Computed values

Crystal  Symmetry  System  Functional  Result
Ge$_2$SSe$_3$  Cm  As replacing Se (site 3 of 3), with 16.7% arsenic  r2SCAN+D3(BJ)  lattice parameter a 10.85 Å; b 6.073 Å; unit-cell parameter c 5.997 Å; average distance from the dopant site to its 2 nearest neighbors 2.431 Å; atomic volume change ΔΩ/Ω$_0$ -1.345 %
Cu$_2$HgSSnTe$_3$  Cm  In replacing Hg, on 1 of 4 sublattice sites  r2SCAN meta-GGA  lattice parameter a 8.666 Å; b 8.613 Å; unit-cell parameter c 7.392 Å; average distance from the dopant site to its 4 nearest neighbors 2.765 Å; atomic volume change ΔΩ/Ω$_0$ 0.826 %